DFT results

bare α-Al2O3(0001), surface Al atom (bonded to 5 O; 1.6 Å below the adsorbate-free surface's top heavy atom) beside reacted NbCl5 (split into Cl4Nb (on Al and O) and Cl (on Al)), coverage 0.73 per nm² by PBEsol ΔSCF on r2SCAN+rVV10 geometries (remark: its lab check passed, but had no case like this; its calibration, in a metal, may not carry over; other products may be lower) → Al 2p3/2 core-level binding energy (CLBE, from the surface's pre-adsorption vacuum level, aligned to one measured peak) 79.09 eV